Simulation summary

PET-MAD-S 1.6 (machine-learned potential) predicts that K₃AgF₄ (P6₃/mmc) has a bulk modulus K of 41 GPa.
PBEsol+DMFT gives the (110) surface of CrZn4 (I4/m) (4.2 Å film) a largest screened d-shell local moment in the paramagnetic phase of 3.553 μ_B and an instantaneous d-shell moment (maximum over sites) of 3.730 μ_B.
SOGGA gives Mn substituting for Ni (site 2 of 5) in Ni12Sn3Sb (P4/mmm) (4.17% Mn) a density of electronic states g(E) within roughly 0.4 eV on either side of the Fermi level of 0.717 states/eV per atom, a spin polarisation near the Fermi level of -6.40 %, a total spin moment ms of the cell of 2.705 μ_B and a largest local spin magnetic moment μ_spin of 2.755 μ_B.
r2SCAN predicts that a Zr_Zn center in rock-salt zinc(II) oxide (Fm-3m) (1 in every 27 substituted) (remark: doubtful) has a ΔE_sub of -1.53 eV.
HSE06 gives a Cr_W center in Nb₅WC₃ (P3m1) (1 in every 4 substituted) a ΔE_sub of 1.65 eV.
LDA predicts that the (100) surface of MgSc2Sn2 (P4/mbm) (11.1 Å film) has a density of electronic states g(E) within roughly 0.2 eV on either side of the Fermi level of 0.630 states/eV per atom.
r2SCAN+rVV10 predicts that delta-Sb₂Te (remark: doubtful) has a density of electronic states g(E) within roughly 0.4 eV on either side of the Fermi level of 0.147 states/eV per atom.
PET-OMat-S (machine-learned potential) predicts that half-Heusler YbPtSb has an average volume per atom of 23.4 A^3/atom.
PBEsol predicts that a Sn_Pt center (site 1 of 2) in Pt₂Al (Pnma) (1 in every 16 substituted) has a ΔE_sub of 1.14 eV.
r2SCAN gives the (010) surface of Pb4SnSe4Te (Cm) (4.3 Å film) an E_vac − E_VBM of 4.74 eV.
HSE12s predicts that a slab cut parallel to the (110) plane of Sn₃AsTe₂ (approximately 12 Å thick, indexed in the ordered unit cell, with Hf on the outermost Sn sites) has a calculated direct band gap of 0.160 eV.
LDA gives a slab cut parallel to the (11-20) plane of Y₂CuAs₂ (approximately 8 Å thick, indexed in the ordered unit cell, with Li on the outermost Cu sites) an E_vac − EF of 2.94 eV.